DFT results

r2SCAN gives a Ta atom occupying a Nb lattice site (3-fold site) in niobium(III) nitride (P-62m) (substituted fraction x = 1/18) a substitution energy of -0.01 eV. PBEsol gives Sn6Pb6S8TeSe3 (Cm) a ΔE_mix vs. P3m1 Pb3Sn3S4Se2 and P3m1 Pb3Sn3S4Te2 of 3.464 meV atom⁻¹. LDA gives a neutral vacant O site (site 1 of 3) in Ti2N2O (P1) (30-atom cell, chemical potentials of the pure elements) (remark: doubtful: it includes the strain energy of another functional's geometry) a ΔEf of 4.77 eV. PET-MAD-S 1.6 (machine-learned potential) gives AuIr2Y3Mg3 (P-62m) a Hill shear modulus of 33.64 GPa, a polycrystalline Young's modulus (Hill) of 89.35 GPa, a single-crystal elastic constant C11 of 122.0 GPa, a single-crystal elastic constant C12 of 58.29 GPa, a single-crystal elastic constant C13 of 75.83 GPa and a single-crystal elastic constant C33 of 116.9 GPa. PBEsol gives a (001)-oriented Ni3Rh2 surface (Immm) (t_film = 6.4 Å) a WF of 4.81 eV. r2SCAN predicts that Bi2Li3Na2Cs (P3m1) has a V/N of 32.8 Å3/atom. MS-PBEl gives Pt substituting for Al in L12 TiAl3 (Pm-3m) (1 in 24) (remark: doubtful: it includes the strain energy of another functional's geometry) a substitution energy of -2.67 eV. MS-B86bl gives a (001)-oriented cadmium orthosilicate surface (Fddd) (t_film = 11.8 Å) a CBM depth below vacuum of 4.92 eV. optB88-vdW predicts that Pd substituting for Ni (site 2 of 3) in Ba6Ni5O15 (R32) (1 in 5) has a total magnetization of the cell of 2 μB and a largest atomic spin magnetic moment of 1.480 μB. PBEsol predicts that W4Pt4Ag3Au (I4mm) has a V/N of 15.7 Å3/atom. PET-OMat-S (machine-learned potential) gives a Ge atom occupying a Pb lattice site in alpha-plumbic oxide (Pbcn) (substituted fraction x = 1/8) a substitution energy of -1.64 eV. HISS gives a (010)-oriented FeTlBr3 surface (Pnma) (t_film = 3.8 Å) a CBM depth below vacuum of 2.85 eV. PET-OMat-S (machine-learned potential) predicts that Cd2Pd3MnTi2 (Fmmm) has a Hill shear modulus of 31.93 GPa, a polycrystalline Young's modulus (Hill) of 85.42 GPa, a frequency of the highest optical mode at Γ in the computed cell of 228.6 1/cm, a Poisson's ratio (Voigt–Reuss–Hill average) of 0.338, a longitudinal wave speed cL in a polycrystal of 3.826 km s⁻¹ and a shear sound speed (polycrystalline) of 1.894 km s⁻¹. r2SCAN+D3(BJ)-ATM gives a 2D form of Te2As2S (P-1) (1L nanosheet) a formation enthalpy of 0.04 eV/atom. HSE06 gives the (110) surface of LaPtAuGa2 (P4/nmm) (4.4 Å film) a N(E) within ~0.2 eV of EF of 0.384 states/eV per atom. r2SCAN+D3(BJ)-ATM gives Zr3TiS4Se4 (Cm) (remark: doubtful: it includes the strain energy of another functional's geometry) a ΔE_mix vs. P63mc ZrSSe and P63mc TiSSe of 17.02 meV atom⁻¹. r2SCAN predicts that TiMoGe4 (Pmn21) has a V/N of 16.2 Å3/atom. r2SCAN gives a 2D form of Sn2MoHfSe8 a N(E) within ~0.4 eV of EF of 0.453 states/eV per atom. r2SCAN gives a neutral vacant As site (site 2 of 6) in Al4Ga3PAs6 (Cm) (supercell of 28 atoms) a theoretical widest gap in the density of states around EF of 0.573 eV and a theoretical HOMO-LUMO gap of 0.000 eV. PBEsol predicts that a Ni atom occupying a Pd lattice site in Pd2Pt5Mg (C2/m) (substituted fraction x = 1/8) has a N(E) within ~0.4 eV of EF of 1.021 states/eV per atom. r2SCAN predicts that a Bi atom occupying a Si lattice site in RhLaMgSi2 (I-4m2) (substituted fraction x = 1/10) has a cell parameter a of 4.218 Å, a unit-cell edge length c of 10.96 Å, a mean distance between the dopant and its 5 nearest neighbours of 2.804 Å and a relative change in volume per atom of 3.446 %. HSE06 predicts that a neutral vacant As site (site 8 of 8) in Al4GaIn3As8 (Pm) (supercell of 32 atoms) (remark: doubtful) has a theoretical widest gap in the density of states around EF of 0.720 eV. HSE06 gives ordered Zr0.25Ti0.75O2 (Cm) an avg. distance from Ti to its 5 NNs of 1.934 Å and an avg. distance from Zr to its 5 NNs of 2.037 Å. PBEsol predicts that a (100)-oriented Pd2RhFe3 surface (Cmmm) (t_film = 7.5 Å) has a N(E) within ~0.2 eV of EF of 1.066 states/eV per atom, a spin polarization P close to the Fermi level of -53.19 % and a largest atomic spin magnetic moment of 3.075 μB. HSE06 gives a (010)-oriented CdPbOCl2 surface (P2_1/c) (t_film = 6.0 Å) a CBM depth below vacuum of 3.14 eV. HSE06 predicts that a (001)-oriented PbCaBa surface (P4/nmm) (t_film = 8.4 Å) has a theoretical Eg of 0.51 eV. HSE06 gives Rh3In (I4/mmm) a N(E) within ~0.4 eV of EF of 0.539 states/eV per atom. HSE06 gives a Sn atom occupying a Ga lattice site in GaB4P5 (R3m) (substituted fraction x = 1/4) a N(E) within ~0.4 eV of EF of 0.117 states/eV per atom. r2SCAN+D3(BJ) gives AlSc6Mg5 (Cmmm) a N(E) within ~0.4 eV of EF of 0.876 states/eV per atom. HSE06 gives an Al atom occupying a Cu lattice site in stannite CZGeSe (substituted fraction x = 1/10) (remark: doubtful: it includes the strain energy of another functional's geometry) a substitution energy of 0.70 eV. optB88-vdW gives a neutral Ag vacancy in AgAuAl2O4 (P-6m2) (32-atom cell, from the pure elements) (remark: doubtful: it includes the strain energy of another functional's geometry) a ΔEf of 0.65 eV. HSEsol gives a (010)-oriented AuKSe surface (Cmcm) (t_film = 8.1 Å) a CBM depth below vacuum of 2.18 eV.